First-principles data

At the PET-MAD-S 1.6+D3(BJ) (machine-learned potential) level, HfZrNi₂Sn₂ [R3m] (under uniaxial strain of -2% in the [0001] direction) shows an E(ε) − E(0) of 4.115 meV per atom and a uniaxial stress (tension positive) of -3.603 GPa.
At the DFT (PBEsol) level, orthorhombic SrHfO₃ [Pnma] shows an E − E(Cmcm) of -6.16 meV per atom.
According to DFT (PBEsol), CaPbTi₂O₆ [Pmm2] (remark: without LO-TO splitting) has a highest-frequency Γ mode without LO–TO splitting of 746 cm-1.
At the r2SCAN+D3(BJ) level, a sheet of As2Te3 shows a computed band-gap energy of 0.67 eV.